Computed values

Formula & System & Theory & Remark & Harmonic-oscillator adsorption free energy at 10 Pa, 200 °C [eV] & Harmonic-oscillator adsorption free energy at 10 Pa, 300 °C [eV] & Harmonic-oscillator adsorption free energy at 10 Pa, 400 °C [eV] \\
\hline
Mo(110) with adsorbed N(CH3)3 & - & rev-vdW-DF2 & this method missed its lab check on binding energies & 0.08 & 0.33 & 0.57 \\
MoO2 adsorbate on a Mo/Si-terminated (110) slab of tetragonal MoSi2 & - & r²SCAN+rVV10//rev-vdW-DF2 & the same calculation in rev-vdW-DF2 missed its lab check on binding energies & -4.15 & -3.87 & -3.59 \\
CH3CH(CH3)NC(CH3)NC(CH3)CH3 adsorbed on Cu(111) & - & optB88-vdW//rev-vdW-DF2 & the same calculation in rev-vdW-DF2 missed its lab check on binding energies & 0.44 & 0.76 & 1.08 \\
SiBr2 on Si-terminated C54-TiSi2(111) & - & r²SCAN+rVV10//rev-vdW-DF2 & the same calculation in rev-vdW-DF2 missed its lab check on binding energies; some starts fell apart, so it may be short-lived & -0.94 & -0.68 & -0.42 \\
Al/Rh-terminated RhAl(110) with adsorbed CH3CCC(CH3)O & - & rev-vdW-DF2 & this method missed its lab check on binding energies & -1.28 & -0.97 & -0.66 \\
N2H4 adsorbed on Ru(10-15) & - & optB88-vdW//rev-vdW-DF2 & the same calculation in rev-vdW-DF2 missed its lab check on binding energies & -0.73 & -0.48 & -0.23 \\
Al/Co-terminated CoAl(110) with adsorbed CH3NH2 & - & r²SCAN+rVV10//rev-vdW-DF2 & the same calculation in rev-vdW-DF2 missed its lab check on binding energies; the slab's lower magnetic state isn't used & -0.01 & 0.24 & 0.48 \\
Al/Ir-terminated IrAl(110) with adsorbed PH3 & - & optB88-vdW//rev-vdW-DF2 & the same calculation in rev-vdW-DF2 missed its lab check on binding energies & -0.52 & -0.29 & -0.07 \\
SiI2 adsorbed on Co/Si-terminated CoSi2(110) & - & RPBE//rev-vdW-DF2 & the same calculation in rev-vdW-DF2 missed its lab check on binding energies; an adsorbate has partly split & -0.32 & -0.05 & 0.21 \\
Ni(tmeda)Cl2 adsorbed on Si-terminated NiSi2(111) & tmeda: tetramethylethylenediamine & optB88-vdW//rev-vdW-DF2 & the same calculation in rev-vdW-DF2 missed its lab check on binding energies; some starts fell apart, so it may be short-lived & -0.46 & -0.20 & 0.05 \\
(CH3)3CNH2/Al3Ta(110) (Al-terminated) & - & r²SCAN+rVV10//rev-vdW-DF2 & the same calculation in rev-vdW-DF2 missed its lab check on binding energies & 0.07 & 0.34 & 0.60 \\
Rh(111) with adsorbed CH2CHCHCO & - & RPBE//rev-vdW-DF2 & the same calculation in rev-vdW-DF2 missed its lab check on binding energies & 0.06 & 0.37 & 0.68 \\
Ni(acac)2 adsorbed on Al/Ni-terminated NiAl(110) & acac: acetylacetonate & rev-vdW-DF2 & this method missed its lab check on binding energies & -0.42 & -0.14 & 0.13 \\
N2 adsorbed on Al-terminated γ-TiAl(110) & - & optB88-vdW//rev-vdW-DF2 & the same calculation in rev-vdW-DF2 missed its lab check on binding energies & -0.07 & 0.18 & 0.43 \\
atomic Cl adsorbed on Si-terminated IrSi(011) (axes b < a < c) & - & r²SCAN+rVV10//rev-vdW-DF2 & the same calculation in rev-vdW-DF2 missed its lab check on binding energies & -2.82 & -2.62 & -2.41 \\
MoOCl3 adsorbate on the mixed molybdenum/nitrogen termination of beta-Mo2N(001) & - & rev-vdW-DF2 & this method missed its lab check on binding energies & -4.05 & -3.73 & -3.41 \\
Si3H8(ads) on the mixed Ni–Si termination of NiSi(010) (unit cell edges b < a < c) & - & rev-vdW-DF2 & this method missed its lab check on binding energies; an adsorbate has partly split; some starts fell apart, so it may be short-lived & -0.27 & 0.02 & 0.31 \\
Ir(111) with adsorbed CH3NC(CH3)NCH2 & - & RPBE//rev-vdW-DF2 & the same calculation in rev-vdW-DF2 missed its lab check on binding energies & -0.07 & 0.24 & 0.55 \\